Calculated properties

formula; symmetry; case; method; remark; result
TlAlPAs; P3m1; (112̄0) surface plane, d_slab = 10.3 Å; HSE06+D3(BJ); -; E_vac − E_CBM 4.11 eV
TiNb₂MoN₄; P2/m; neutral Nb antisite on the Ti site (NbTi), supercell size: 32 atoms; DFT (PBEsol); -; "mean radial shift ⟨Δr⟩ of the defect's first neighbours (negative if inward) 0.030 Å; maximum change in position of a host atom 0.034 Å"
TiTa₃Nb₂C₃; Cm; neutral C vacancy (VC) (next to 1 Nb and 5 Ta), supercell size: 27 atoms; DFT-LDA; -; electronic density of states near the Fermi level (within about 0.4 eV) 0.562 states/eV per atom
BiSbN₂F₂; C2/c; neutral Sb vacancy (VSb), supercell size: 24 atoms; DFT-LDA; doubtful; "total magnetization of the cell 0.000 μ_B; max. atomic spin moment ms 0.000 μ_B"